DFT results

crystal & system & method & remark & result \\
\hline
reaction SiN(CH3)2* + H* → HN(CH3)2* + Si* on Sc/Si-terminated ScSi(010) (axes c < a < b) & - & RPBE//rev-vdW-DF2 & not checked against measurements & reaction energy (each species adsorbed separately) -0.31 eV \\
dissociation of adsorbed CHOH into adsorbed COH and adsorbed H on the Si-terminated (021) surface of ZrSi$_{2}$ (c < a < b setting) & - & r2SCAN+rVV10//rev-vdW-DF2 & not checked against measurements & reaction energy (each species adsorbed separately) 0.04 eV \\
organosilicate glass (SiCOH) with one methyl group to each Si (modelled as Si22C22O33H66) & reaction Si-CH3 + H2S → Si-SH + CH4 of one molecule with one Si-CH3 bond, lowest found in a search over such bonds & rev-vdW-DF2 on r2SCAN+rVV10 geometries & the same calculation in r2SCAN+rVV10 missed its lab check on reaction energies; the glass is a bond-switching model & reaction energy (from the free gas and the empty glass, with the by-product removed to the gas, negative if favourable) -0.78 eV \\
the reaction AlH(CH3)* → AlH* + CH3* on Al-terminated NiAl(100) & - & optB88-vdW//rev-vdW-DF2 & this method puts whole depositions too far uphill & reaction energy (each species adsorbed separately) -0.27 eV \\
reaction Hhfac* → hfac* + H* on Al/Cu-terminated θ-CuAl2(101) & Hhfac: hexafluoroacetylacetone (enol), hfac: hexafluoroacetylacetonate & optB88-vdW//rev-vdW-DF2 & not checked against measurements; the surface itself rearranges & reaction energy (each species adsorbed separately) -0.68 eV \\
the reaction Al(CH3)* + H* → Al* + CH4* on Pt(111) & - & r2SCAN+rVV10//rev-vdW-DF2 & this method puts whole depositions too far uphill & reaction energy (each species adsorbed separately) 0.86 eV \\
reaction W(C6H6)* → W(cyclo[CCHCHCHCHCH])* + H* on W(110) & - & r2SCAN+rVV10//rev-vdW-DF2 & this method puts whole depositions too far uphill; an adsorbate's ring lies on the surface, and has nearly left its metal & reaction energy (each species adsorbed separately) -0.67 eV \\
La$_{2}$Si$_{2}$O$_{7}$ (amorphous) & reaction Si-O + HBr → Si-Br + H-O of one molecule with one Si-O bond, attack at Si with 4 O nearest neighbors, breaking a typical 1.63 Å bond to O, which has 1 Si and 2 La neighbors and bond angles of 103° and 134° with that bond & r2SCAN+rVV10 & this method missed its lab check on reaction energies; a learned potential made the glass; other bonds change too; the search is unsure in glasses with a metal; the molecule splits at another bond first & reaction energy (from the free gas and the empty glass, negative if favourable) 0.86 eV \\
α-cristobalite SiO2(101) with 4.9 single silanols per nm² & reaction O-Zr(NMe2)3* + N2H4 → O-Zr(NMe2)2(NHNH2)* + HNMe2 (co-reactant's ligand exchange; following O-H* + Zr(NMe2)4 → O-Zr(NMe2)3* + HNMe2; the grafted Zr is bonded to one O and one OH of the surface), 1.63 nm² cell & rev-vdW-DF2//r2SCAN+rVV10 & not checked against measurements; other bonds change too; the starting surface has a lower form & reaction energy (from the separated reactants to the separated products) -0.38 eV; reaction energy (from the separated reactants to the adsorbed products, before desorption) -0.96 eV; desorption energy of the gaseous product 0.58 eV \\
Br-covered Ta(110) (3.3 Br atoms per nm² on the terrace) & etch step *TaBr2 + *Br → TaBr3(g) (the Ta is an adatom, and takes Br from the terrace), cell area 1.23 nm² & r2SCAN+rVV10 & not checked against measurements; other bonds change too; the open-shell product is less sure & reaction energy (to the separated products) 5.81 eV; desorption energy of the gaseous product 4.95 eV; desorption energy of the gaseous product (from its lowest adsorbed form found) 5.62 eV \\
F-covered Mo(110) (8.0 F atoms per nm² on the terrace) & etch step *MoF5 + *F → MoF6(g) (the Mo is an adatom, and takes F from the terrace), cell area 1.12 nm² & r2SCAN+rVV10 & not checked against measurements; the product is barely a minimum & reaction energy (to the adsorbed products, before desorption) 1.21 eV; desorption energy of the gaseous product 3.54 eV \\
Mo(NH$_{2}$)(PF$_{3}$)$_{3}$_ads → Mo(NH$_{2}$)(PF$_{3}$)$_{2}$_ads + PF$_{3}$_ads on Mo$_{2}$N(001) (β phase, Mo/N surface termination) & - & r2SCAN+rVV10//rev-vdW-DF2 & this method puts whole depositions too far uphill & reaction energy (each species adsorbed separately) 0.19 eV \\
bond cleavage in H$_{2}$O* to yield OH* and H* on Rh(211) with an acetylacetonate adlayer of 1.7 ligands nm⁻² & 1.78 nm² cell, acac: acetylacetonate & r2SCAN+rVV10//rev-vdW-DF2 & not checked against measurements; the slab's lower magnetic state isn't used & reaction energy (each species adsorbed separately) -0.34 eV \\
reaction Hf(CH3)(Cp)* → Hf(Cp)* + CH3* on Si-terminated HfSi(210) (axes b < c < a) & - & optB88-vdW//rev-vdW-DF2 & this method puts whole depositions too far uphill & reaction energy (each species adsorbed separately) 1.06 eV \\
AlN (amorphous) & reaction Al-N + CH3OH → Al-OCH3 + H-N of one molecule with one Al-N bond, at one 1.9 Å bond picked for a low transition state, with the attacked Al bonded to 4 N, and the leaving N to 5 Al at angles of 85°, 96°, 104° and 133° to the bond & r2SCAN+rVV10 & this method missed its lab check on reaction energies; a learned potential made the glass; other bonds change too; the search is unsure in glasses with a metal; the attacked bond doesn't fully break & reaction energy (from the free gas and the empty glass, negative if favourable) 2.64 eV \\
dissociation of adsorbed CH$_{3}$OH into CH$_{3}$O* and H* on Ru(0001) bearing 1.3 2,4-dimethylpentadienyl per nm² & 1.59 nm² cell, dmpd: 2,4-dimethylpentadienyl & r2SCAN+rVV10//rev-vdW-DF2 & not checked against measurements & reaction energy (each species adsorbed separately) -0.68 eV \\
decomposition of SiClN(C(CH$_{3}$)(NCH(CH$_{3}$)$_{2}$))(CH(CH$_{3}$)$_{2}$)* into SiN(C(CH$_{3}$)(NCH(CH$_{3}$)$_{2}$))(CH(CH$_{3}$)$_{2}$)* and Cl* on the Ni/Si termination of NiSi(010) (b < a < c axis convention) & - & r2SCAN+rVV10//rev-vdW-DF2 & not checked against measurements; the surface itself rearranges & reaction energy (each species adsorbed separately) -0.52 eV \\
Si$_{2}$H$_{6}$* → SiH$_{3}$SiH$_{2}$* + H* on CoSi(100) (Co/Si-terminated) with 0.6 nm⁻² of preadsorbed 1,4-diisopropyl-1,4-diazabutadiene & 1.56 nm² cell, iPr-dad: 1,4-diisopropyl-1,4-diazabutadiene & optB88-vdW//rev-vdW-DF2 & not checked against measurements; it may split as it lands & reaction energy (each species adsorbed separately) -0.53 eV \\
the reaction Al(CH3)2(Cp)* → Al(CH3)(Cp)* + CH3* on Al/Ru-terminated RuAl(110) & - & RPBE//rev-vdW-DF2 & this method puts whole depositions too far uphill; an adsorbate's ring lies on the surface, and has nearly left its metal & reaction energy (each species adsorbed separately) -0.14 eV \\
borophosphosilicate glass with three B and two P to 14 Si (modelled as Si28B6P4O75) & reaction Si-O + HBr → Si-Br + H-O of one molecule with one Si-O bond, lowest found in a search over such bonds & r2SCAN+rVV10 & this method missed its lab check on reaction energies; the glass is a bond-switching model & reaction energy (from the free gas and the empty glass, negative if favourable) -0.19 eV \\
CuCl (110) surface & ligand transfer Cl* + Sn(acac)2 → acac* + SnCl(acac), which hands acac to a top Cu atom (originally bonded to 3 Cl), cell area 1.60 nm² & ωB97M-V//r2SCAN+rVV10 & not checked against measurements; the whole slab distorted, so it may not be the real surface & reaction energy (from the separated reactants to the separated products, in the surface's lowest form found) 0.33 eV \\
the reaction SiH2Cl2* → SiHCl2* + H* on Si-terminated CoSi2(111) precovered with 0.7 iPr-dad per nm² & 1.49 nm² cell, iPr-dad: 1,4-diisopropyl-1,4-diazabutadiene & optB88-vdW//rev-vdW-DF2 & not checked against measurements & reaction energy (each species adsorbed separately) -0.98 eV \\
reaction Ni(tmeda)Cl* + AlH(CH3)2Cl* → NiH(tmeda)Cl* + Al(CH3)2Cl* on Al-terminated Ni2Al3(10-11) & tmeda: tetramethylethylenediamine & RPBE//rev-vdW-DF2 & this method puts whole depositions too far uphill & reaction energy (each species adsorbed separately) 0.14 eV \\
the reaction ZrHI3* → ZrI3* + H* on Al-terminated D023-ZrAl3(110) & - & rev-vdW-DF2 & this method puts whole depositions too far uphill & reaction energy (each species adsorbed separately) 0.46 eV \\